DFT results

formula, space group, system, theory, remark, result
Nb2W2S7Te, P3m1, "Sc substituting for W (site 2 of 2), 1 in 6", rVV10, -, substitution energy -1.3 eV
Nb₂C, Pnma, "substitutional silicon on the carbon site (SiC), substituted fraction x = 1/8", MACE-MPA-0 (machine-learned potential), -, substitution energy 2.7 eV
SnI2O6F2, P21, "neutral I vacancy (site 2 of 2), 44-atom cell, from the pure elements", r²SCAN+D3(BJ), doubtful, formation energy 4.1 eV
La2RhSe, R-3m, "(11-20) surface, 4.1 Å film", AM05, -, computed band gap 0.0 eV
AsS₂, C2, "nanosheet, layer number N = 1", r²SCAN+D3(BJ)-ATM, -, cleavage energy 0.2 J/m²
Pt3Al, Pm-3m, -, MS1, -, density of states within about 0.4 eV of the Fermi level 0.511 states/eV per atom
Fe₃Al, P6₃/mmc, -, MEAM (force field), -, volume 12 Å³ per atom
ordered TiIn₀.₈Al₀.₂, P4/mmm, -, r²SCAN+SOC, doubtful: it includes the strain energy of another functional's geometry, formation energy -0.3 eV per atom
CoPtCu₂ (100) surface, I-4m2, d_slab = 7.4 Å, r2SCAN meta-GGA, -, largest spin moment on one atom 2.151 μB
MgCdS2, R3m, "(11-20) surface, 8.1 Å film", HSE06 hybrid DFT, -, mean distance to the nearest neighbour 2.425 Å; distance between the film's outermost nuclei 6.595 Å; shortest distance between two atoms 2.357 Å
ZnInF₆ (11-20) surface, R-3, d_slab = 13.2 Å, r²SCAN+rVV10+SOC, -, density of states within about 0.2 eV of the Fermi level 0.801 states/eV per atom
PrFeSi (100) surface, P4/nmm, d_slab = 4.0 Å, PBEsol+DMFT, -, largest lasting moment of a d shell in the paramagnet 0.569 μB; largest instantaneous moment of a d shell 1.735 μB; mass enhancement of the quasiparticles 1.551
KFeCl4, P21/c, "(001) surface, 4.9 Å film", DFT-LDA, -, largest spin moment on one atom 3.849 μB
half-Heusler HfRhAs (110) surface, -, d_slab = 8.5 Å, HSE06 hybrid DFT, -, computed smallest direct gap 0.297 eV
Mg₂Ag₂In (100) surface, P4/mbm, d_slab = 7.5 Å, r2SCAN meta-GGA, -, mean distance to the nearest neighbour 2.801 Å; distance between the film's outermost nuclei 5.951 Å; shortest distance between two atoms 2.757 Å
ordered Cd₀.₈₇₅Zn₀.₁₂₅Se₀.₆₂₅Te₀.₃₇₅, P3m1, "neutral antisite tellurium on the selenium sublattice (TeSe) (site 3 of 5), 48-atom simulation cell", HSE06 hybrid DFT, -, mean outward shift of the defect site's first shell of neighbours 0.136 Å; largest shift of a host atom 0.139 Å
Au₅Cu₃Sn₈, P3m1, "substitutional lead on the tin site (PbSn) (site 6 of 8), substituted fraction x = 1/24", r2SCAN meta-GGA, -, substitution energy 0.2 eV
Rb2TeSe2, Cmc21, "(110) surface, 19.0 Å film", DFT-LDA, -, electron affinity 3.0 eV
Hf₄Ir₃Cu, Pmm2, "substitutional manganese on the copper site (MnCu), substituted fraction x = 1/4", r²SCAN+rVV10, -, density of states within about 0.4 eV of the Fermi level 0.623 states/eV per atom
IrF₃ (10-10) surface, R-3c, d_slab = 7.1 Å, r2SCAN meta-GGA, -, mean distance to the nearest neighbour 1.959 Å; distance between the film's outermost nuclei 7.079 Å; shortest distance between two atoms 1.869 Å
Ca₂ZnSn, P4/mmm, "neutral missing tin atom (VSn), 32-atom simulation cell, with respect to the elemental phases", DFT (PBEsol), -, formation energy 1.7 eV
Zr₃IrCoNiAl₃, P3, -, HSE06 hybrid DFT, -, density of states within about 0.4 eV of the Fermi level 0.396 states/eV per atom
ordered Cd₀.₈Hg₀.₂S₀.₂Se₀.₈ (100) surface, Imm2, d_slab = 6.4 Å, r2SCAN meta-GGA, -, ionization energy 5.8 eV
InAl₆N₇, Imm2, "substitutional magnesium on the aluminum site (MgAl) (site 2 of 3), doped with 16.7% magnesium", HSE06 hybrid DFT, -, computed widest gap near the Fermi level 2.593 eV; computed gap between filled and empty levels 0.000 eV